formula & space group & case & method & remark & result \\
\hline
Gd$_{2}$Ge$_{2}$O$_{7}$ & C2/m & - & DD-RSH-CAM & - & computed max. energy gap near E$_{F}$ 7.338 eV; computed HOMO-LUMO energy gap ΔE$_{HL}$ 7.338 eV; largest atomic spin magnetic moment 6.980 Bohr magnetons \\
Al$_{2}$ZnO$_{4}$ spinel & Fd$\bar{3}$m & aluminum-site iron, site fraction 1/16 & DFT-PBEsol & doubtful & computed max. energy gap near E$_{F}$ 1.744 eV \\
Al7PAs6 & R3m & neutral Al-on-As antisite (site 5 of 6), 42-atom cell & HSE03 & doubtful: the moment doesn't fit the electron count, so bands are partly filled on this k-mesh & computed max. energy gap near E$_{F}$ 0.289 eV; computed HOMO-LUMO energy gap ΔE$_{HL}$ 0.000 eV; total magnetic moment per cell 1 Bohr magnetons; largest atomic spin magnetic moment 0.085 Bohr magnetons \\
Zn$_{2}$CdMg$_{3}$Se$_{6}$ & Cm & neutral magnesium vacancy (site 2 of 3), 36-atom supercell & DFT-HSE06 & - & computed max. energy gap near E$_{F}$ 1.837 eV; computed HOMO-LUMO energy gap ΔE$_{HL}$ 0.000 eV; largest atomic spin magnetic moment 0.300 Bohr magnetons \\
Hf$_{3}$La$_{2}$O$_{9}$ & I23 & neutral hafnium vacancy, 28-atom supercell & DFT-HSE06 & - & computed max. energy gap near E$_{F}$ 1.843 eV; computed HOMO-LUMO energy gap ΔE$_{HL}$ 1.299 eV; total magnetic moment per cell 4 Bohr magnetons; largest atomic spin magnetic moment 0.882 Bohr magnetons \\
LiNbO2 & P63/mmc & Sb substituting for Nb, 1 in 8 & DFT-r2SCAN & - & computed max. energy gap near E$_{F}$ 1.088 eV; computed HOMO-LUMO energy gap ΔE$_{HL}$ 0.157 eV \\
TaRb$_{3}$S$_{2}$Se$_{2}$ & Fmm2 & - & DFT-PBEsol & - & computed max. energy gap near E$_{F}$ 2.354 eV; computed HOMO-LUMO energy gap ΔE$_{HL}$ 2.354 eV \\
BeV2O6 & C2 & neutral Be interstitial, 36-atom cell & r2SCAN+D3(BJ)-ATM & doubtful & computed max. energy gap near E$_{F}$ 1.898 eV \\